BaLaNiO4 in I4mm was studied in r2SCAN+U, where its imaginary part of the interband dielectric function at 0.5 eV equals 4.2, its imaginary part of the interband dielectric function at 0.75 eV equals 3.1, its imaginary part of the interband dielectric function at 1 eV equals 4.3, its imaginary part of the interband dielectric function at 1.25 eV equals 2.9, its imaginary part of the interband dielectric function at 1.5 eV equals 3.2 and its imaginary part of the interband dielectric function at 2 eV equals 2.2. Ni2Lu7Te2 in Imm2, #44 was studied in r2SCAN, where its imaginary part of the interband dielectric function at 3 eV equals 10 and its imaginary part of the interband dielectric function at 5 eV equals 8.1. PdBaAs in P63/mmc, #194 was studied in r2SCAN+rVV10, where its imaginary part of the interband dielectric function at 0.5 eV equals 1.1, its imaginary part of the interband dielectric function at 0.75 eV equals 12, its imaginary part of the interband dielectric function at 1 eV equals 20, its imaginary part of the interband dielectric function at 1.25 eV equals 8.1, its imaginary part of the interband dielectric function at 1.5 eV equals 4.6 and its imaginary part of the interband dielectric function at 2 eV equals 9.2. Pd5GeBi in P4/mmm, #123 was studied in r2SCAN, where its imaginary part of the interband dielectric function at 3 eV equals 11 and its imaginary part of the interband dielectric function at 5 eV equals 6.9.